We ran rVV10 on As at the Te position (As_Te) (site 7 of 8) in NbWMo2Te8 in No. 6 (1 in 32) and found that its substitution energy is 0.39 eV.

We ran DFT (r2SCAN) on Sr5Ag2In in No. 69 and found that its electronic DOS in a window of about ±0.4 eV centered on the Fermi energy is 0.731 states/eV per atom.

We ran DFT (r2SCAN) on the (10-10) surface of Mg4Rh2Ag3 in P-3m1 (7.7 Å film) and found that its surface formation energy is 1.47 J/m2.

We ran optPBE-vdW on YNiCu (110) in No. 51 (9.4 Å film) (remark: doubtful) and found that its electronic DOS in a window of about ±0.2 eV centered on the Fermi energy is 0.618 states/eV per atom.

We ran MS-B86bl on HfN (10-10) in No. 194 (8.1 Å film) (remark: doubtful: it includes the strain energy of another functional's geometry) and found that its surface formation energy is 2.07 J/m2.

When ordered Mg0.25Cd0.25Zn0.5Te (11-20) in No. 156 (11.0 Å film) is calculated with DFT-PBEsol, the calculated direct band gap is 1.883 eV.

We ran hybrid DFT (HSE06) on SnZnGe2O6 in C2/c (remark: doubtful: it includes the strain energy of another functional's geometry) and found that its formation energy per atom is -1.52 eV/atom.

We ran rVV10 on a sheet of Bi5SbSe2Te7 in Cm (1 layer) and found that its ionisation energy is 5.44 eV.

When MgTe2 (010) in No. 58 (10.6 Å film) is calculated with DFT (LDA), the ionisation energy is 4.89 eV.

When HfTiTe4 in P2/m is calculated with rVV10, the formation energy per atom is -0.69 eV/atom.

When Hf2PtNiSi2 in R3m is calculated with PET-OMat-S+D3(BJ) (machine-learned potential), the shear modulus (VRH average) is 85.08 GPa, the VRH Young's modulus is 219.8 GPa, the C11 is 287.1 GPa, the C12 is 126.8 GPa, the C13 is 113.5 GPa and the C33 is 299.9 GPa.

We ran DFT-PBEsol on YCu4P2 (001) in No. 136 (7.5 Å film) and found that its surface formation energy is 1.41 J/m2.

When a neutral Ti vacancy (V_Ti) (site 1 of 2) in Zr2Ti2CrN5 in No. 107 (50-atom cell) is calculated with hybrid DFT (HSE06) (remark: not the ground state; doubtful), the total spin magnetic moment of the cell is 13.38 μB.

We ran DFT-PBEsol on LaTa2Ru3 (110) in No. 123 (4.4 Å film) and found that its E_vac − E_F is 3.85 eV.

We ran optB88-vdW on an isolated sheet of Ta2W2MoS10 in No. 8 (1 layer) (remark: doubtful: it includes the strain energy of another functional's geometry) and found that its formation energy per atom is -1.09 eV/atom.

We ran r2SCAN+D3(BJ)-ATM on Al at the Si position (Al_Si) (next to 1 C) in Ge3SiC in No. 8 (25% Al) and found that its electronic DOS in a window of about ±0.4 eV centered on the Fermi energy is 0.086 states/eV per atom.